## AlYSi (space group Cmcm), relaxed using the r2SCAN functional, a the shortest axis and b the longest
LAK + Boltzmann transport with a constant relaxation time results
remark: the same calculation in r2SCAN missed its lab check on Hall coefficients for a constant mean free path; the mean Hall coefficient's sign depends on the scattering that is assumed; so anisotropic that a polycrystal's value can lie far from the mean
ordinary low-field Hall coefficient R_H for B ∥ a at 295 K (negative for electrons): -2.28 ×10⁻¹⁰ m³/C
weak-field ordinary Hall coefficient at 295 K with the magnetic field along the b axis: -3.37 ×10⁻¹⁰ m³/C
295 K low-field ordinary Hall coefficient (B along c, electrons negative, holes positive): 4.08 ×10⁻¹⁰ m³/C
direction-averaged initial slope dρ_H/dB of the ordinary Hall resistivity at 295 K (negative if electron-like): -0.523 ×10⁻¹⁰ m³/C

## AlLa3 (space group Pm-3m), cell and coordinates from the r²SCAN meta-GGA
LAK + Boltzmann transport with a constant mean free path results
remark: the same calculation in r2SCAN missed its lab check; the lattice has imaginary phonons at 295 K in one or more functionals
weak-field ordinary Hall coefficient at 295 K: -1.07 ×10⁻¹⁰ m³/C

## NiScB4 (space group Pbam), at the r2SCAN equilibrium geometry, lattice constants ordered c < a < b
LAK + Boltzmann transport with a constant relaxation time results
remark: the same calculation in r2SCAN missed its lab check on Hall coefficients for a constant mean free path; the mean Hall coefficient's sign depends on the scattering that is assumed; so anisotropic that a polycrystal's value can lie far from the mean
ordinary low-field Hall coefficient R_H for B ∥ a at 295 K (negative for electrons): 0.290 ×10⁻¹⁰ m³/C
weak-field ordinary Hall coefficient at 295 K with the magnetic field along the b axis: -0.335 ×10⁻¹⁰ m³/C
295 K low-field ordinary Hall coefficient (B along c, electrons negative, holes positive): 5.54 ×10⁻¹⁰ m³/C
direction-averaged initial slope dρ_H/dB of the ordinary Hall resistivity at 295 K (negative if electron-like): 1.83 ×10⁻¹⁰ m³/C

## Ga2Mg5 (space group Ibam), at the r2SCAN equilibrium geometry, lattice constants ordered c < a < b
HSE06 + Boltzmann transport with a constant mean free path results
remark: the same calculation in r2SCAN missed its lab check; the mean Hall coefficient's sign depends on the scattering that is assumed
ordinary low-field Hall coefficient R_H for B ∥ a at 295 K (negative for electrons): -0.393 ×10⁻¹⁰ m³/C
weak-field ordinary Hall coefficient at 295 K with the magnetic field along the b axis: -0.282 ×10⁻¹⁰ m³/C
295 K low-field ordinary Hall coefficient (B along c, electrons negative, holes positive): 0.503 ×10⁻¹⁰ m³/C
direction-averaged initial slope dρ_H/dB of the ordinary Hall resistivity at 295 K (negative if electron-like): -0.058 ×10⁻¹⁰ m³/C

## CoB (space group Pnma), r2SCAN-relaxed structure, b < c < a
PBEsol + Boltzmann transport with a constant relaxation time results
remark: the same calculation in r2SCAN missed its lab check on Hall coefficients for a constant mean free path; it has a gap, or nearly one, in some functional, so may be no metal
ordinary low-field Hall coefficient R_H for B ∥ a at 295 K (negative for electrons): -39.0 ×10⁻¹⁰ m³/C
weak-field ordinary Hall coefficient at 295 K with the magnetic field along the b axis: -103 ×10⁻¹⁰ m³/C
295 K low-field ordinary Hall coefficient (B along c, electrons negative, holes positive): -13.2 ×10⁻¹⁰ m³/C
direction-averaged initial slope dρ_H/dB of the ordinary Hall resistivity at 295 K (negative if electron-like): -51.8 ×10⁻¹⁰ m³/C

## BaGe3 (space group P63/mmc), r2SCAN structure
r2SCAN + SOC + Boltzmann transport with a constant relaxation time results
remark: the same calculation in r2SCAN missed its lab check on Hall coefficients for a constant mean free path; so anisotropic that a polycrystal's value can lie far from the mean
ordinary low-field Hall coefficient R_H for B ∥ a at 295 K (negative for electrons): -0.806 ×10⁻¹⁰ m³/C
295 K low-field ordinary Hall coefficient (B along c, electrons negative, holes positive): -22.8 ×10⁻¹⁰ m³/C
direction-averaged initial slope dρ_H/dB of the ordinary Hall resistivity at 295 K (negative if electron-like): -8.15 ×10⁻¹⁰ m³/C

## Bi8Ni8SI (space group P4), cell and coordinates from the r²SCAN meta-GGA
r2SCAN + Boltzmann transport with a constant relaxation time results
remark: this method missed its lab check on Hall coefficients for a constant mean free path; a component's sign depends on the scattering that is assumed; so anisotropic that a polycrystal's value can lie far from the mean
ordinary low-field Hall coefficient R_H for B ∥ a at 295 K (negative for electrons): -1.73 ×10⁻¹⁰ m³/C
295 K low-field ordinary Hall coefficient (B along c, electrons negative, holes positive): -20.8 ×10⁻¹⁰ m³/C
direction-averaged initial slope dρ_H/dB of the ordinary Hall resistivity at 295 K (negative if electron-like): -8.08 ×10⁻¹⁰ m³/C

## CuYAs2 (space group P4/nmm), cell and coordinates from the r²SCAN meta-GGA
HSE06 + Boltzmann transport with a constant mean free path results
remark: the same calculation in r2SCAN missed its lab check; the mean Hall coefficient's sign depends on the scattering that is assumed; so anisotropic that a polycrystal's value can lie far from the mean; numerically unsure, as it hardly conducts in one direction
ordinary low-field Hall coefficient R_H for B ∥ a at 295 K (negative for electrons): -0.571 ×10⁻¹⁰ m³/C
295 K low-field ordinary Hall coefficient (B along c, electrons negative, holes positive): 2.35 ×10⁻¹⁰ m³/C
direction-averaged initial slope dρ_H/dB of the ordinary Hall resistivity at 295 K (negative if electron-like): 0.404 ×10⁻¹⁰ m³/C

## Mg5In2 (space group Ibam), r2SCAN structure, axes c < a < b
LAK + Boltzmann transport with a constant mean free path results
remark: the same calculation in r2SCAN missed its lab check
ordinary low-field Hall coefficient R_H for B ∥ a at 295 K (negative for electrons): -1.19 ×10⁻¹⁰ m³/C
weak-field ordinary Hall coefficient at 295 K with the magnetic field along the b axis: -0.381 ×10⁻¹⁰ m³/C
295 K low-field ordinary Hall coefficient (B along c, electrons negative, holes positive): 1.07 ×10⁻¹⁰ m³/C
direction-averaged initial slope dρ_H/dB of the ordinary Hall resistivity at 295 K (negative if electron-like): -0.167 ×10⁻¹⁰ m³/C

## BaTl2 (space group P63/mmc), r2SCAN structure
LAK + Boltzmann transport with a constant mean free path results
remark: the same calculation in r2SCAN missed its lab check; the mean Hall coefficient's sign depends on the scattering that is assumed
ordinary low-field Hall coefficient R_H for B ∥ a at 295 K (negative for electrons): 13.5 ×10⁻¹⁰ m³/C
295 K low-field ordinary Hall coefficient (B along c, electrons negative, holes positive): 3.64 ×10⁻¹⁰ m³/C
direction-averaged initial slope dρ_H/dB of the ordinary Hall resistivity at 295 K (negative if electron-like): 10.2 ×10⁻¹⁰ m³/C

## Zr3Te (space group I-4), cell and coordinates from the r²SCAN meta-GGA
HSE06 + Boltzmann transport with a constant mean free path results
remark: the same calculation in r2SCAN missed its lab check
ordinary low-field Hall coefficient R_H for B ∥ a at 295 K (negative for electrons): 2.40 ×10⁻¹⁰ m³/C
295 K low-field ordinary Hall coefficient (B along c, electrons negative, holes positive): 5.14 ×10⁻¹⁰ m³/C
direction-averaged initial slope dρ_H/dB of the ordinary Hall resistivity at 295 K (negative if electron-like): 3.31 ×10⁻¹⁰ m³/C

## YRhIn (space group P-62m), r2SCAN structure
r2SCAN + Boltzmann transport with a constant mean free path results
remark: this method missed its lab check; so anisotropic that a polycrystal's value can lie far from the mean
ordinary low-field Hall coefficient R_H for B ∥ a at 295 K (negative for electrons): -1.50 ×10⁻¹⁰ m³/C
295 K low-field ordinary Hall coefficient (B along c, electrons negative, holes positive): -2.35 ×10⁻¹⁰ m³/C
direction-averaged initial slope dρ_H/dB of the ordinary Hall resistivity at 295 K (negative if electron-like): -1.78 ×10⁻¹⁰ m³/C

## Sn2Lu (space group Cmcm), at the r2SCAN equilibrium geometry, lattice constants ordered c < a < b
r2SCAN + SOC + Boltzmann transport with a constant mean free path results
remark: the same calculation in r2SCAN missed its lab check; the mean Hall coefficient's sign depends on the scattering that is assumed
ordinary low-field Hall coefficient R_H for B ∥ a at 295 K (negative for electrons): 0.616 ×10⁻¹⁰ m³/C
weak-field ordinary Hall coefficient at 295 K with the magnetic field along the b axis: -0.158 ×10⁻¹⁰ m³/C
295 K low-field ordinary Hall coefficient (B along c, electrons negative, holes positive): -0.038 ×10⁻¹⁰ m³/C
direction-averaged initial slope dρ_H/dB of the ordinary Hall resistivity at 295 K (negative if electron-like): 0.140 ×10⁻¹⁰ m³/C

## InPt2Y (space group P63/mmc), cell and coordinates from the r²SCAN meta-GGA
r2SCAN + Boltzmann transport with a constant relaxation time results
remark: this method missed its lab check on Hall coefficients for a constant mean free path; the mean Hall coefficient's sign depends on the scattering that is assumed
ordinary low-field Hall coefficient R_H for B ∥ a at 295 K (negative for electrons): -0.374 ×10⁻¹⁰ m³/C
295 K low-field ordinary Hall coefficient (B along c, electrons negative, holes positive): 1.95 ×10⁻¹⁰ m³/C
direction-averaged initial slope dρ_H/dB of the ordinary Hall resistivity at 295 K (negative if electron-like): 0.400 ×10⁻¹⁰ m³/C

## Ca5Pt2 (space group C2/c), r2SCAN structure, axes b < c < a
r2SCAN + SOC + Boltzmann transport with a constant relaxation time results
remark: the same calculation in r2SCAN missed its lab check on Hall coefficients for a constant mean free path
direction-averaged initial slope dρ_H/dB of the ordinary Hall resistivity at 295 K (negative if electron-like): -1.43 ×10⁻¹⁰ m³/C

## RuLu (space group Pm-3m), cell and coordinates from the r²SCAN meta-GGA
r2SCAN + SOC + Boltzmann transport with a constant relaxation time results
remark: the same calculation in r2SCAN missed its lab check on Hall coefficients for a constant mean free path
weak-field ordinary Hall coefficient at 295 K: 0.493 ×10⁻¹⁰ m³/C

## Nb5Si3B (space group P63/mcm), r2SCAN structure
r2SCAN + SOC + Boltzmann transport with a constant relaxation time results
remark: the same calculation in r2SCAN missed its lab check on Hall coefficients for a constant mean free path; the mean Hall coefficient's sign depends on the scattering that is assumed
ordinary low-field Hall coefficient R_H for B ∥ a at 295 K (negative for electrons): -5.83 ×10⁻¹⁰ m³/C
295 K low-field ordinary Hall coefficient (B along c, electrons negative, holes positive): 1.82 ×10⁻¹⁰ m³/C
direction-averaged initial slope dρ_H/dB of the ordinary Hall resistivity at 295 K (negative if electron-like): -3.28 ×10⁻¹⁰ m³/C

## YIr4B4 (space group P42/n), r2SCAN structure
LAK + Boltzmann transport with a constant relaxation time results
remark: the same calculation in r2SCAN missed its lab check on Hall coefficients for a constant mean free path; so anisotropic that a polycrystal's value can lie far from the mean
ordinary low-field Hall coefficient R_H for B ∥ a at 295 K (negative for electrons): 6.03 ×10⁻¹⁰ m³/C
295 K low-field ordinary Hall coefficient (B along c, electrons negative, holes positive): -5.59 ×10⁻¹⁰ m³/C
direction-averaged initial slope dρ_H/dB of the ordinary Hall resistivity at 295 K (negative if electron-like): 2.15 ×10⁻¹⁰ m³/C

## Be17Ta2 (space group R-3m), cell and coordinates from the r²SCAN meta-GGA
PBEsol + Boltzmann transport with a constant mean free path results
remark: the same calculation in r2SCAN missed its lab check
ordinary low-field Hall coefficient R_H for B ∥ a at 295 K (negative for electrons): 4.07 ×10⁻¹⁰ m³/C
295 K low-field ordinary Hall coefficient (B along c, electrons negative, holes positive): 0.716 ×10⁻¹⁰ m³/C
direction-averaged initial slope dρ_H/dB of the ordinary Hall resistivity at 295 K (negative if electron-like): 2.95 ×10⁻¹⁰ m³/C

## Cu8Rb3S6 (space group C2/m), r2SCAN-relaxed structure, b < c < a
r2SCAN + SOC + Boltzmann transport with a constant mean free path results
remark: the same calculation in r2SCAN missed its lab check; so anisotropic that a polycrystal's value can lie far from the mean
direction-averaged initial slope dρ_H/dB of the ordinary Hall resistivity at 295 K (negative if electron-like): -1.36 ×10⁻¹⁰ m³/C

## CdAuSr (space group Pnma), r2SCAN cell and atomic positions, with c > a > b
r2SCAN + SOC + Boltzmann transport with a constant mean free path results
remark: the same calculation in r2SCAN missed its lab check
ordinary low-field Hall coefficient R_H for B ∥ a at 295 K (negative for electrons): 4.05 ×10⁻¹⁰ m³/C
weak-field ordinary Hall coefficient at 295 K with the magnetic field along the b axis: -2.85 ×10⁻¹⁰ m³/C
295 K low-field ordinary Hall coefficient (B along c, electrons negative, holes positive): 3.48 ×10⁻¹⁰ m³/C
direction-averaged initial slope dρ_H/dB of the ordinary Hall resistivity at 295 K (negative if electron-like): 1.56 ×10⁻¹⁰ m³/C

## CuYP2 (space group P4/nmm), cell and coordinates from the r²SCAN meta-GGA
r2SCAN + Boltzmann transport with a constant mean free path results
remark: this method missed its lab check; the mean Hall coefficient's sign depends on the scattering that is assumed; so anisotropic that a polycrystal's value can lie far from the mean; numerically unsure, as it hardly conducts in one direction
ordinary low-field Hall coefficient R_H for B ∥ a at 295 K (negative for electrons): 1.23 ×10⁻¹⁰ m³/C
295 K low-field ordinary Hall coefficient (B along c, electrons negative, holes positive): 2.04 ×10⁻¹⁰ m³/C
direction-averaged initial slope dρ_H/dB of the ordinary Hall resistivity at 295 K (negative if electron-like): 1.50 ×10⁻¹⁰ m³/C

## InPtLu (space group P-62m), cell and coordinates from the r²SCAN meta-GGA
PBEsol + Boltzmann transport with a constant relaxation time results
remark: the same calculation in r2SCAN missed its lab check on Hall coefficients for a constant mean free path; so anisotropic that a polycrystal's value can lie far from the mean
ordinary low-field Hall coefficient R_H for B ∥ a at 295 K (negative for electrons): 3.10 ×10⁻¹⁰ m³/C
295 K low-field ordinary Hall coefficient (B along c, electrons negative, holes positive): 18.2 ×10⁻¹⁰ m³/C
direction-averaged initial slope dρ_H/dB of the ordinary Hall resistivity at 295 K (negative if electron-like): 8.14 ×10⁻¹⁰ m³/C

## PtLi (space group P-6m2)
PBEsol + Boltzmann transport with electron-phonon scattering results
remark: the same calculation in r2SCAN missed its lab check on Hall coefficients for a constant mean free path; so anisotropic that a polycrystal's value can lie far from the mean
ordinary low-field Hall coefficient R_H for B ∥ a at 295 K (negative for electrons): -0.801 ×10⁻¹⁰ m³/C
295 K low-field ordinary Hall coefficient (B along c, electrons negative, holes positive): 1.95 ×10⁻¹⁰ m³/C
direction-averaged initial slope dρ_H/dB of the ordinary Hall resistivity at 295 K (negative if electron-like): 0.114 ×10⁻¹⁰ m³/C

## Td-WTe2, r2SCAN-relaxed structure, a < b < c
PBEsol + Boltzmann transport with a constant relaxation time results
remark: the same calculation in r2SCAN missed its lab check on Hall coefficients for a constant mean free path; without dispersion, so weakly bound layers or chains may lie too far apart; its Fermi surface is small, so slight doping could change this greatly; so anisotropic that a polycrystal's value can lie far from the mean
ordinary low-field Hall coefficient R_H for B ∥ a at 295 K (negative for electrons): -124 ×10⁻¹⁰ m³/C
weak-field ordinary Hall coefficient at 295 K with the magnetic field along the b axis: -156 ×10⁻¹⁰ m³/C
295 K low-field ordinary Hall coefficient (B along c, electrons negative, holes positive): -158 ×10⁻¹⁰ m³/C
direction-averaged initial slope dρ_H/dB of the ordinary Hall resistivity at 295 K (negative if electron-like): -146 ×10⁻¹⁰ m³/C

## NaCl-type YAs, cell and coordinates from the r²SCAN meta-GGA
r2SCAN + SOC + Boltzmann transport with a constant mean free path results
remark: the same calculation in r2SCAN missed its lab check; the mean Hall coefficient's sign depends on the scattering that is assumed
weak-field ordinary Hall coefficient at 295 K: -24.2 ×10⁻¹⁰ m³/C

## IrLaGe3 (space group I4mm), cell and coordinates from the r²SCAN meta-GGA
r2SCAN + SOC + Boltzmann transport with a constant mean free path results
remark: the same calculation in r2SCAN missed its lab check
ordinary low-field Hall coefficient R_H for B ∥ a at 295 K (negative for electrons): 1.29 ×10⁻¹⁰ m³/C
295 K low-field ordinary Hall coefficient (B along c, electrons negative, holes positive): 2.50 ×10⁻¹⁰ m³/C
direction-averaged initial slope dρ_H/dB of the ordinary Hall resistivity at 295 K (negative if electron-like): 1.69 ×10⁻¹⁰ m³/C

## Cu4Zr3Ge2 (space group P-62m), cell and coordinates from the r²SCAN meta-GGA
LAK + Boltzmann transport with a constant relaxation time results
remark: the same calculation in r2SCAN missed its lab check on Hall coefficients for a constant mean free path
ordinary low-field Hall coefficient R_H for B ∥ a at 295 K (negative for electrons): -2.21 ×10⁻¹⁰ m³/C
295 K low-field ordinary Hall coefficient (B along c, electrons negative, holes positive): 1.58 ×10⁻¹⁰ m³/C
direction-averaged initial slope dρ_H/dB of the ordinary Hall resistivity at 295 K (negative if electron-like): -0.946 ×10⁻¹⁰ m³/C

## bcc K, cell and coordinates from the r²SCAN meta-GGA
r2SCAN + Boltzmann transport with a constant mean free path results
remark: this method missed its lab check
weak-field ordinary Hall coefficient at 295 K: -4.78 ×10⁻¹⁰ m³/C

## IrHfGe (space group Pnma), r2SCAN cell and atomic positions, with c > a > b
PBEsol + Boltzmann transport with a constant relaxation time results
remark: the same calculation in r2SCAN missed its lab check on Hall coefficients for a constant mean free path; the mean Hall coefficient's sign depends on the scattering that is assumed
ordinary low-field Hall coefficient R_H for B ∥ a at 295 K (negative for electrons): 0.093 ×10⁻¹⁰ m³/C
weak-field ordinary Hall coefficient at 295 K with the magnetic field along the b axis: 1.48 ×10⁻¹⁰ m³/C
295 K low-field ordinary Hall coefficient (B along c, electrons negative, holes positive): 0.442 ×10⁻¹⁰ m³/C
direction-averaged initial slope dρ_H/dB of the ordinary Hall resistivity at 295 K (negative if electron-like): 0.673 ×10⁻¹⁰ m³/C

## L12 Pt3Zn (space group Pm-3m), r2SCAN structure
PBEsol + Boltzmann transport with a constant mean free path results
remark: the same calculation in r2SCAN missed its lab check
weak-field ordinary Hall coefficient at 295 K: 0.568 ×10⁻¹⁰ m³/C

## ZnHf2 (space group I4/mmm), cell and coordinates from the r²SCAN meta-GGA
r2SCAN + Boltzmann transport with a constant mean free path results
remark: this method missed its lab check
ordinary low-field Hall coefficient R_H for B ∥ a at 295 K (negative for electrons): -3.03 ×10⁻¹⁰ m³/C
295 K low-field ordinary Hall coefficient (B along c, electrons negative, holes positive): -1.84 ×10⁻¹⁰ m³/C
direction-averaged initial slope dρ_H/dB of the ordinary Hall resistivity at 295 K (negative if electron-like): -2.63 ×10⁻¹⁰ m³/C